Co2PtPdSi4 (space group Pm) | PBEsol | ⟨d⟩ from the Pd site to its 10 NNs: 2.617 Å